- orthorhombic Cd$_3$HgS$_3$Te (Pmm2, orthorhombic), Bi-for-S substitution (site 2 of 3), 1 of 12 replaced: TASK (remark: doubtful) calculated widest gap near the Fermi level 0.774 eV